Computed values

adsorbate-free Ni(111), reaction Ti(NMe2)4 → Ti(NMe2)3* + NMe2* (dissociative adsorption), cell cross-section 0.83 nm² parallel to the surface by r2SCAN+rVV10 (remark: crowded by its periodic images) → Bader charge on the reacting Ti atom in the transition state 1.92 e, Bader charge on the reacting N atom in the transition state -1.09 e
non-crystalline In-Zn oxide of metal composition In:Zn = 2:1, Zn atom (bonded to 4 O; 3.54 Å from the defect) at two interstitial H from a split H2 (charge 0; as one H on metal and a hydroxyl; the metals nearest to either H are Zn at 1.8 Å, In at 2.0 Å, Zn at 2.5 Å, In at 2.6 Å and In at 2.6 Å) by r2SCAN (remark: not checked against measurements; a learned potential made the glass; with the core hole its sign may differ) → Zn 1s binding energy shift in the initial-state approximation, relative to the Zn mean in the pristine film 0.35 eV, Zn 1s BE shift (initial state only, same atom, defective minus pristine) 0.01 eV
Al on Si's site with added H near the interface of nitrided SiO2 on the polar faces of 4H-SiC, interface 1 of nitrided SiO2 on Si-face 4H-SiC (0001), 5.8 Å into the 4H-SiC by r2SCAN (remark: one site in one model; the same calculation in HSE06 missed its lab check) → (0/-2) charge transition level above the VBM of 4H-SiC 2.23 eV
non-crystalline In-Ga oxide of metal composition In:Ga = 1:1, O atom (bonded to 1 In and 3 Ga; to 3 Ga without the defect; 3.38 Å from the defect) at an O vacancy (charge 0; the missing O was bonded to 1 In and 2 Ga; nearest metals Ga at 1.5 Å, Ga at 1.7 Å, In at 2.3 Å, In at 3.5 Å and In at 3.6 Å) by r2SCAN (remark: not checked against measurements; a learned potential made the glass; with the core hole its sign may differ) → O 1s binding energy shift in the initial-state approximation, relative to the O mean in the pristine film -0.02 eV, O 1s BE shift (initial state only, same atom, defective minus pristine) 0.17 eV
luzonite AlGa3As4 (space group P-43m), W-for-Ga substitution (WGa), ordered phase of the alloy by DD-RSH-CAM → dNN(W–As) at q = +1 2.46 Å, tungsten displacement from the lattice site in the +1 charge state 0.01 Å, dNN(W–As) at q = 0 2.44 Å, tungsten displacement from the lattice site in the 0 charge state 0.01 Å, dNN(W–As) at q = -1 2.43 Å, tungsten displacement from the lattice site in the -1 charge state 0.02 Å
GaInZnO4 (space group R3m), Ti-for-Zn substitution (TiZn), ordered model, q = +2, n_def = 1×10²⁰ cm⁻³, without phonon-carrier scattering by HSE06 (partly with r2SCAN force constants) + T-matrix and Boltzmann transport (remark: the same calculation in r2SCAN missed its lab check on dopants that give free carriers; the defect's scattering is probably a little low; the real, disordered material conducts heat much less well) → average phonon-defect scattering rate at 0.5 THz 0.013 ns⁻¹, average phonon-defect scattering rate at 1 THz 0.31 ns⁻¹
galena (PbS) (space group Fm-3m), Au interstitial defect (Au_i) by DD-RSH-CAM + a hydrogenic model with r2SCAN's band mass (remark: a lower state may be missing; spin-orbit coupling matters here, and is left out; less sure for a partly filled d or f shell; this method missed its lab check) → transition level ε(+/0) measured from the VBM 0.59 eV, transition level ε(+/0) measured down from the CBM 0.00 eV
monoclinic ZrO2, pair made of a Ti-for-Zr substitution and a F interstitial defect (Ti_Zr–F_i), charge -1, atom: F with 3 Zr at 2.22 to 2.34 Å and 6 O at 2.29 to 2.63 Å, part of the defect by r2SCAN → ground-state q_Bader(F) -0.80 e
Si3H8 adsorbed on Si-terminated Mo3Si(110) precovered with 5.9 I per nm², 1.35 nm² cell by r2SCAN+rVV10//rev-vdW-DF2 (remark: the same calculation in rev-vdW-DF2 missed its lab check on clean surfaces; it may split as it lands) → adsorption energy E_ads (negative = bound) -0.39 eV
initially bare rutile GeO2(110), after replacing 1.9 O per nm² by 2 Cl each, reaction O(surface) + 2 HCl(g) → 2 Cl(surface) + H2O(g), 1.07 nm² cell by HSE06//r2SCAN+rVV10 (remark: not checked against measurements; sensitive to the slab's thickness) → mean ΔE_rxn from zero up to this coverage -0.91 eV, average reaction energy from 0.9 per nm² to this coverage -0.89 eV
aqueous [Mg(C6H6O7)(H2O)3], octahedral, singlet, ligand bound by 1 alcohol OH and 2 carboxyl O, protonated at carboxyl O and coordinated alcohol O; ligand, in any protonation state: citrate by ωB97M-V/SMD//B3LYP-D4 with no outer waters → Wiberg bond order, Mg–carboxyl O (minimum) 0.10, highest WBI among the bonds from Mg to the ligand's carboxyl O atoms 0.11, Wiberg bond order from Mg to the ligand's alcohol OH 0.07, Wiberg bond index between magnesium and the aqua ligand 0.09
Sn (space group I41/amd), white-tin structure type, loaded in tension along [001], other stresses relaxed by r2SCAN (remark: past the first instability in r2SCAN) → true stress at 20% elongation 3.62 GPa
perovskite-type KTaO3, (111) film, ε_biax = +2%, Cm, pseudocubic axes ordered a ≤ b ≤ c, single domain, T = 0 K, constant strain by r2SCAN+rVV10 with PBEsol's Born charges and ε∞ (remark: this method missed its lab check; functionals disagree over twofold along one direction; functionals disagree on how polar it is; the cell is polar, so this may be a frozen ferroelectric's response; the soft mode is very sensitive to the pseudopotentials) → isotropic average of the static dielectric tensor 195, static k value in the film thickness direction 143, static εr (E ∥ a) 241, b-axis static dielectric constant 241, static permittivity εc 103
zincblende GaAs (space group F-43m), Cr-for-Ga substitution (CrGa), most favourable atomic arrangement for each defect charge by HSE06 → change in defect formation energy at -1.5% volumetric strain under hydrostatic deformation, charge state -1, Fermi level at the VBM 26 meV, change in defect formation energy at +1.5% volumetric strain under hydrostatic deformation, charge state -1, Fermi level at the VBM -27 meV, formation energy relative to the unstrained crystal at -2% biaxial strain in the (001) plane, most stable orientation, defect charge -1, Fermi energy at the valence band edge -116 meV, formation energy relative to the unstrained crystal at +2% biaxial strain in the (001) plane, most stable orientation, defect charge -1, Fermi energy at the valence band edge -302 meV, E_form(ε = -1%) − E_form(ε = 0), uniaxial σ ∥ [110], q = -1, EF = EV, lowest-energy orientation -71 meV, E_form(ε = +1%) − E_form(ε = 0), uniaxial σ ∥ [110], q = -1, EF = EV, lowest-energy orientation -74 meV
amorphous In-Ga-Zn oxide (In:Ga:Zn = 3:1:2), Ga atom (bonded to 5 O; to 4 O without the defect; 2.29 Å from the defect) at interstitial H (charge +1; as a hydroxyl; nearest metals Ga at 2.3 Å, In at 2.7 Å, In at 2.7 Å, In at 2.9 Å and In at 2.9 Å) by r2SCAN (remark: such values missed their lab check; a learned potential made the glass; includes a lasting rearrangement of the glass) → ⁷¹Ga QCC (C_Q) -8.6 MHz, asymmetry parameter η of the electric field gradient tensor 0.55
initially bare Si(111), with adatoms and rest atoms (2×2), after adsorbing 5.2 F per nm², reaction 1/2 F2(g) → F(surface), 1.53 nm² cell by rev-vdW-DF2//r2SCAN+rVV10 (remark: r2SCAN+rVV10 missed its lab check on metals; a rebuilt layer, which a real surface needn't reach) → mean ΔE_rxn from zero up to this coverage -4.52 eV, average reaction energy from 3.9 per nm² to this coverage -4.36 eV